Simulation summary

Calculations on polar o-Hf0.5Zr0.5O2 with 6.25% of the cations replaced by Ca and 3.12% of the O sites left vacant as compensation (stress-free, single Hf15Zr15Ca2O62 special quasirandom structure, collective polarization reversal through the nonpolar tetragonal intermediate) with r2SCAN (remark: not checked against measurements; the tetragonal structure is distorted) yield a switching barrier of 46.5 meV per formula unit, an energy of the reversed state relative to the start, with the dopants left in place of 38.5 meV per formula unit and a spontaneous polarization (half the charge switched along c) of 42.2 μC/cm².
With r2SCAN, we obtain for polar o-Hf0.5Zr0.5O2 with 6.25% of the cations replaced by Y and 1.56% of the O sites left vacant as compensation ((111) film, -1% biaxial strain, Hf15Zr15Y2O63 SQS cell, homogeneous polarization switching with polar and spacer layers interchanged) (remark: not checked against measurements) a switching barrier of 48.8 meV per formula unit, an energy of the reversed state relative to the start, with the dopants left in place of 18.3 meV per formula unit and a spontaneous polarization (half the charge switched along c) of 49.0 μC/cm².
With r2SCAN, we obtain for polar orthorhombic (Pca21) Hf0.5Zr0.5O2 with Ti on 6.25% of the cation sites (uniform switching through the tetragonal structure, (001) film, ε_biax = 0%, one quasirandom Hf15Zr15Ti2O64 cell) (remark: not checked against measurements) a switching barrier of 56.1 meV per formula unit, an energy of the reversed state relative to the start, with the dopants left in place of 2.6 meV per formula unit and a spontaneous polarization (half the charge switched along c) of 50.5 μC/cm².
Calculations on w-Al0.67Sc0.33N:La with La at 16.7% of cation sites ((0001) layer, +3% biaxial strain, one quasi-random Al24Sc16La8N48 structure, lowest polarization-inversion path found with no constraint on the path, 48 formula units) with LDA (remark: not checked against measurements) yield a switching barrier of 22.2 meV per formula unit.
With r2SCAN, we obtain for polar orthorhombic (Pca21) ZrO2 with La on 3.12% of the cation sites, Al on 3.12% of the cation sites and compensating vacancies on 1.56% of the O sites (stress-free, one quasi-random Zr30LaAlO63 cell, uniform polarization reversal with oxygen crossing the cation planes, through Pbcm) (remark: not checked against measurements) a switching barrier of 132.2 meV per formula unit, an energy of the reversed state relative to the start, with the dopants left in place of -0.8 meV per formula unit and a spontaneous polarization (half the charge switched along c) of 68.1 μC/cm².
With PBEsol, we obtain for polar orthorhombic (Pca21) ZrO2 with Ga on 6.25% of the cation sites and Nb on 6.25% of the cation sites (stress-free, one quasi-random Zr28Ga2Nb2O64 cell, lowest unconstrained path found for polarization reversal in 32 formula units) (remark: not checked against measurements) a switching barrier of 17.4 meV per formula unit.
Calculations on Al,F-codoped polar orthorhombic ZrO2 (Pca2₁) with Al on 3.12% of cation sites and F on 1.56% of anion sites (stress-free, single Zr31AlO63F special quasirandom structure, collective polarization reversal through the nonpolar tetragonal intermediate) with PBEsol (remark: not checked against measurements) yield a switching barrier of 37.5 meV per formula unit, an energy of the reversed state relative to the start, with the dopants left in place of 9.1 meV per formula unit and a spontaneous polarization (half the charge switched along c) of 50.3 μC/cm².
Calculations on polar orthorhombic (Pca21) Hf0.5Zr0.5O2 with Ce on 6.25% of the cation sites ((111) layer, +1% biaxial strain, one quasi-random Hf15Zr15Ce2O64 structure, lowest polarization-inversion path found with no constraint on the path, 32 formula units) with r2SCAN (remark: not checked against measurements; its saddle is one of uniform reversal) yield a switching barrier of 44.2 meV per formula unit.